Computed values

Compound & Symmetry & System & Theory & Result & lab value \\
\hline
KCaO$_6$(O$_2$) & I$\bar{4}$c2, no. 120 & - & r2SCAN & density 2.01 g/cm³; energy above competing phases 130 meV/atom; cohesive energy 3.38 eV/atom & - \\
Sc$_4$Ni$_3$Al$_5$ & Pm, no. 6 & - & PBE & density 4.03 g/cm³; energy above competing phases 52 meV/atom; cohesive energy 4.55 eV/atom; states at Fermi level 0.66 per eV per atom & - \\
GdLuO$_3$ & R$\bar{3}$, no. 148 & - & r2SCAN & density 8.76 g/cm³; energy above competing phases 47 meV/atom; cohesive energy 7.12 eV/atom & - \\
Cs2AgRuCl6 & Fm-3m & - & r2SCAN+rVV10 & density 4.37 g/cm³; energy above competing phases 2 meV/atom; cohesive energy 3.40 eV/atom & - \\
Cs$_2$ZnF$_4$ & Cmcm, no. 63 & - & r2SCAN & density 4.04 g/cm³; energy above competing phases 64 meV/atom; cohesive energy 3.68 eV/atom & - \\
KNi2F6 & P4/mmm & - & r2SCAN+U & density 3.86 g/cm³; energy above competing phases 75 meV/atom; states at Fermi level 0.14 per eV per atom & - \\
Ca$_2$IrAu & Fm$\bar{3}$m, no. 225 & - & r2SCAN & density 9.19 g/cm³; energy above competing phases 174 meV/atom; cohesive energy 4.18 eV/atom; states at Fermi level 0.13 per eV per atom & - \\
CaSn$_2$F$_6$ & P$\bar{1}$, no. 2 & - & PBE & density 3.95 g/cm³; energy above competing phases 3 meV/atom; cohesive energy 4.50 eV/atom & - \\
NiO2 & Pnnm & no spin & r2SCAN+rVV10 & density 5.94 g/cm³; cohesive energy 4.39 eV/atom; states at Fermi level 0.199 per eV per atom & - \\
FeO$_2$ & P4$_2$/mnm, no. 136 & - & r2SCAN & density 4.89 g/cm³; energy above competing phases 0 meV/atom & - \\
Cs$_3$CoI$_5$ & Fm$\bar{3}$m, no. 225 & - & PBE & density 3.37 g/cm³; energy above competing phases 38 meV/atom; cohesive energy 2.59 eV/atom & - \\
Fe(OH)$_3$ & R3c, no. 161 & - & r2SCAN+U & density 3.22 g/cm³ & Fe(OH)3 (monoclinic, P21/c): density = 3120 kg/m³ \\